Simulation summary

ScIn2GaN4 (space group C2/m), (010) surface, 4.8 Å film by PET-MAD-S 1.6 (machine-learned potential) -> surface energy γ 2.28 J m⁻²
(100)-oriented RuNb₃ surface (space group Immm, No. 71), t_film = 9.6 Å by r2SCAN+SOC (remark: doubtful: it includes the strain energy of another functional's geometry) -> surface energy γ 2.86 J m⁻²
(001)-oriented AlCoTi surface (space group Cmcm, No. 63), t_film = 6.0 Å by DFT-HSE06 (remark: doubtful: it includes the strain energy of another functional's geometry) -> surface energy γ 2.25 J m⁻²
(110)-oriented NiMgN surface (space group P4/mmm, No. 123), t_film = 13.2 Å by PET-OMat-S (machine-learned potential) -> surface energy γ 0.76 J m⁻²
Ag3Cd2BiO6 (space group C2/m), (010) surface, 15.2 Å film by WC -> surface energy γ 0.62 J m⁻²
La4Ag2O (space group I4/mmm), (001) surface, 15.1 Å film by WC (remark: doubtful: it includes the strain energy of another functional's geometry) -> surface energy γ 0.83 J m⁻²
(110)-oriented Al₃AgMn₂ surface (space group P4/mmm, No. 123), t_film = 7.8 Å by DFT-HSE06 (remark: doubtful: it includes the strain energy of another functional's geometry) -> surface energy γ 1.17 J m⁻²
(112̄0)-oriented Ga₂Ir₂LaSr surface (space group P3̄m1, No. 164), t_film = 4.3 Å by DFT-r2SCAN -> surface energy γ 0.97 J m⁻²